Formula	Space group	Functional	Remark	Result
Br4 I2 K2 Ti1	C2/m, no. 12	MVS	doubtful	electron effective mass 2.45 m_e
Bi1 Cu1 O2	P6_3/mmc, no. 194	TASK	-	harmonic mean of the directional hole effective masses 1.519 m_e